r2SCAN meta-GGA gives Zr4RuAlC2 (P-6m2) (at 4 GPa) a change in cell volume of -2.511 %.